an O vacancy holding one H in amorphous In-Ga-Zn oxide (In:Ga:Zn = 3:2:1) was studied in HISS (remark: a learned potential made the glass; not checked against measurements), where its standard deviation of the per-H reaction energy for H uptake by the vacancy from H2 gas across sites, charge state 0 when empty, +1 when filled, EF at the conduction band minimum equals 0.39 eV and its standard deviation of the per-H reaction energy for H uptake by the vacancy from H2 gas across sites, charge state +2 when empty, +1 when filled, EF at the conduction band minimum equals 0.35 eV. Within DD-PBE0, an O vacancy holding one H in amorphous In-Ga-Zn oxide (In:Ga:Zn = 1:1:2) (remark: a learned potential made the glass; not checked against measurements) is found to have a standard deviation of the per-H reaction energy for H uptake by the vacancy from H2 gas across sites, charge state 0 when empty, +1 when filled, EF at the conduction band minimum of 0.35 eV and a standard deviation of the per-H reaction energy for H uptake by the vacancy from H2 gas across sites, charge state +2 when empty, +1 when filled, EF at the conduction band minimum of 0.48 eV.